Simulation summary

With DFT (LDA), we obtain for a parallel bilayer of WS2 sliding from AbA BcB to AbA CaC stacking (at -2% biaxial strain, sites lettered from the bottom, anions in capitals) (remark: not checked against measurements; the LDA lacks long-range dispersion) an interlayer binding energy of 11.95 meV Å⁻².

With DFT (LDA), we obtain for a 5-layer stack of MoS2 in AbA CaC BcB AbA BaB stacking (atomic planes listed from the bottom, A/B/C for anions and a/b/c for cations) (remark: not checked against measurements; the LDA lacks long-range dispersion) a layer-layer binding energy per vdW interface of 12.66 meV Å⁻².